DFT results

r2SCAN+rVV10 gives GaN (10-10) slab with every top Ga bonded to one OH and every top N to one H, plus 2.0 adsorbed HCl per nm² (A = 0.99 nm² per surface cell) an energy of the highest occupied electronic state in the slab's upper half, with the vacuum level at zero of -6.92 eV and a LUMO energy of the top half of the slab with respect to the vacuum level of -3.98 eV.